| compound | space group | system | method | remark | result | lab value |
|---|---|---|---|---|---|---|
| Hg2Zn4SeTe5 | P3m1 | - | SOGGA | - | shear modulus (Hill average) 19.18 GPa; Young's modulus (Hill average) 50.98 GPa; elastic constant C11 75.54 GPa; elastic constant C12 39.17 GPa; elastic constant C13 31.05 GPa; elastic constant C33 95.12 GPa | - |
| AgCu2SbTe4 | I-42m | - | SevenNet-l3i5 (machine-learned potential) | - | volume 30.4 Å³/atom | - |
| platinum(IV) sulfide (PtS2) | C2/m | - | LDA | - | calculated band gap 0.50 eV | PtS2 (P-3m1): band gap = 0.95 eV |
| SrCa3O4 | Pm-3m | +3% biaxial strain in the (001) plane | PBEsol | - | static permittivity 36.5 | - |
| barium aluminum niobate (Ba2AlNbO6) | Fm-3m | - | SOGGA | - | shear modulus (Hill average) 106.1 GPa; Young's modulus (Hill average) 264.9 GPa; elastic constant C11 281.6 GPa; elastic constant C12 122.4 GPa; elastic constant C44 128.6 GPa | - |
| Cs2KI3 | P-3m1 | - | r2SCAN | - | energy of formation -1.86 eV/atom | - |
| Ca2AgCd | P4/mmm | - | HSEsol | - | volume 26.3 Å³/atom | - |
| HgZn4Se2Te3 | R3m | -2.4% uniaxial strain along [11-20] | PBEsol | without LO-TO splitting | top optical phonon 216 cm-1 | - |
| BaSrGe | F-43m | lattice parameters set to BaSrSi values | PBEsol | - | lowest optical phonon at the zone centre (negative if imaginary) 97.57 cm⁻¹ | - |
| Al2PAs | I-42d | - | HSE06 | - | calculated smallest direct gap 2.170 eV | - |
| InAl2P2As | I-4m2 | - | WC | - | calculated smallest direct gap 1.667 eV | - |
| Ba2Al2O5 | C2/m | - | r2SCAN+D3(BJ)-ATM | - | energy of formation -3.14 eV/atom | - |